Task: estimate the r²SCAN result for orthorhombic Pb2AuPt [Pmma, #51].
Answer: E_f -0.1 eV per atom

Q: What does GGA-PBEsol give for cubic CuCo7 [Fm-3m, #225]?
A: The E_f is 0.1 eV per atom.

Q: What does SevenNet-l3i5 (machine-learned potential) give for Cs3NaS4 [Immm]?
A: The E_f is -0.9 eV per atom.

Task: estimate the GGA-PBEsol result for orthorhombic ordered InP0.6Sb0.4 [Imm2, #44].
Answer: E_f -0.1 eV per atom